Calculated properties

- Ge/Al0.875Ga0.125As0.8125Sb0.1875 heterojunction grown on GaAs(110): HSE06 + SOC hole barrier from the first layer into the second layer 0.799 eV, calculated band gap Eg of the first layer 0.711 eV, calculated band gap Eg of the second layer 1.46 eV
- Ga0.6875In0.3125N/Ga0.25Al0.75N heterojunction grown on In0.0625Ga0.9375N(0001): HSE06 + SOC (remark: this method failed a lab check: barrier for holes) hole barrier from the first layer into the second layer 0.729 eV
- CaSn0.5Ge0.5O3/PbTiO3 on LaAl0.5Ga0.5O3(001): a dielectric-dependent hybrid + SOC hole barrier from the first layer into the second layer -1.97 eV, calculated band gap Eg of the first layer 4.90 eV, calculated band gap Eg of the second layer 2.24 eV